DFT results

Calculations on MgSc2Sn2 [#127] with PET-MAD-S 1.6 (machine-learned potential) yield an elastic constant C44 of 46.81 GPa, a Poisson's ratio ν_H in the Hill approximation of 0.248, an aggregate compressional wave velocity V_P of 4.935 km s⁻¹, a shear sound speed (polycrystalline) of 2.855 km s⁻¹ and a θ_D from the mean sound velocity of 330.0 K.